DFT results

Stillinger-Weber (force field) gives monoclinic Cd<sub>2</sub>Zn<sub>4</sub>S<sub>2</sub>TeSe<sub>3</sub> (Cm) a Hill-averaged shear modulus G<sub>H</sub> of 35.47 GPa, a Hill-averaged Young's modulus of 91.11 GPa, a highest phonon frequency at q = 0 for the cell used in the calculation of 421.3 cm^-1, an enthalpy of mixing ΔH<sub>mix</sub> from the P3m1 end members CdZn<sub>2</sub>STe<sub>2</sub> and CdZn<sub>2</sub>SSe<sub>2</sub> of 7.872 meV per atom, a Poisson's ratio (Hill) of 0.284 and a polycrystalline longitudinal sound velocity of 4.769 km/s.
r2SCAN+rVV10 predicts that Mn substituting for Ca in CaF2 (Fm-3m) (1 in 8) has a total spin magnetic moment of the cell of 5 μB and a maximum spin magnetic moment on a single atom of 4.575 μB.
DFT (LDA) gives a neutral C vacancy in rhombohedral Sc<sub>2</sub>C (R-3m) (36-atom cell) (remark: doubtful: the average over energy may be far from the value at the Fermi level itself, and can even change the other way) a density of states within about 0.4 eV of the Fermi energy of 0.836 states/eV per atom.
DFT-PBEsol predicts that the (100) face of tetragonal LaPtBN (P4/nmm) (3.8 Å film) has an E<sub>surf</sub> of 1.54 J m-2.